{"formula": "reaction AlH3(N(CH3)3)* → AlH3* + N(CH3)3* on Al-terminated γ-TiAl(110) precovered with 7.3 Br per nm²", "case": "1.37 nm² cell", "xc": "optB88-vdW//rev-vdW-DF2", "remark": "the same calculation in rev-vdW-DF2 missed its lab check on clean surfaces' barriers; the layer has a lower arrangement that the search missed; the barrier may be too high, as the path starts above the reactants' lowest state; the saddle has no imaginary mode on a rigid slab; the surface itself rearranges; counts from the reactant's rearranged layer; the top may be too high, as its layer is in a higher form than the reactant's; may include a further rebuilding of the surface", "energy of the transition state less that on the clean surface, both relative to the gas [eV]": 0.01}